Calculations on a surface W atom (bonded to 10 W, and to I of the adsorbate; level with the adsorbate-free surface's top heavy atom; one of 2 alike) beside intact adsorbed EtI on bare W(110) slab (surface concentration Γ = 0.88 nm⁻²) with r2SCAN on r2SCAN+rVV10 geometries (remark: at best metastable, as a reacted form is lower) yield a Q$_{Bader}$ of W (ground state) of 0.04 e and a Bader atomic charge q(W) in the core-hole final state, hole charge counted of -0.54 e.